DFT results

Task: estimate the r2SCAN+rVV10 result for a top Zr atom (originally bonded to 6 F) carrying 1 OCH3 (the surface has 1 F fewer) on amorphous ZrF₄ (1.39 nm² cell) (remark: one site of one small amorphous model).
Answer: QTAIM charge of the Zr atom 2.82 e, total ligand charge from Bader analysis -0.51 e, outward shift of the Zr atom 0.00 Å, minimum bond length of the Zr atom to the surface 2.04 Å and no. of Zr-surface bonds left 5